Simulation summary

| Compound | System | Theory | Remark | Bader atomic charge q(Zn) in the electronic ground state [e] | Final-state Bader charge of Zn, including the core-hole charge [e] |
|---|---|---|---|---|---|
| fluorinated ZnO(101̄0) surface of wurtzite, 11.9 F per nm² | surface Zn atom (bonded to 2 O and 3 F; 2.5 Å below the adsorbate-free surface's top heavy atom) beside reacted InMe3 (split into C2H6In (on F and O) and CH3 (on Zn)), coverage 0.75 per nm² | r2SCAN on r2SCAN+rVV10 geometries | the surface is metastable, as it has a lower form; other products may be lower | 1.40 | 1.99 |